First-principles data

RbEuTe2O8 in C2/c, no. 15; DFT (r2SCAN); average Bader volume of Rb: 22.7 Å3; average Bader volume of Eu: 15.0 Å3; average Bader volume of Te: 8.8 Å3; average Bader volume of O: 13.6 Å3
BaPd4Ag8 in I4/mmm, no. 139; DFT (r2SCAN); electronic DOS at the Fermi energy: 0.29 per eV per atom